We ran r2SCAN meta-GGA on substitutional C on the N site (C<sub>N</sub>) (site 3 of 5) in Ga<sub>3</sub>Al<sub>3</sub>N<sub>5</sub>P [P3m1] (substituted fraction x = 1/15) and found that its density of states N(E) averaged over approximately E<sub>F</sub> ± 0.4 eV is 0.041 states/eV per atom. We ran MACE-MPA-0 (machine-learned potential) on NiTeSe [P3m1] and found that its enthalpy of formation is -0.26 eV atom⁻¹. When a (100)-oriented surface of zirconium silicon sulfide [P4/nmm] (8.8-Å-thick slab) is calculated with HSE06 hybrid DFT, the work function φ is 4.45 eV. We ran DFT (PBEsol) on Cl substituting for O (site 1 of 2) in CaPbMo2O8 [I-4] (3.12% Cl) and found that its cell spin magnetic moment is 1 μB and its max. atomic spin moment m<sub>s</sub> is 0.357 μB. When a (11-20)-oriented surface of CoPdNi [P3m1] (5.2-Å-thick slab) is calculated with DFT (PBEsol), the work function φ is 4.63 eV. We ran DFT (PBEsol) on a (010)-oriented surface of lithium metaborate [P2<sub>1</sub>/c] (8.7-Å-thick slab) and found that its valence band maximum below the vacuum level is 6.41 eV. We ran r2SCAN+D3(BJ)-ATM on a (110)-oriented surface of pyrite iridium(IV) oxide (6.9-Å-thick slab) and found that its density of states N(E) averaged over approximately E<sub>F</sub> ± 0.2 eV is 0.613 states/eV per atom. When substitutional In on the Ge site (In<sub>Ge</sub>) (site 1 of 3) in Ge<sub>3</sub>Si [P-6m2] (substituted fraction x = 1/24) is calculated with r2SCAN meta-GGA, the a is 3.965 angstrom, the unit-cell parameter c is 13.15 angstrom, the mean dopant-site bond length (CN = 4) is 2.542 angstrom and the relative variation of the volume per atom is 1.540 %.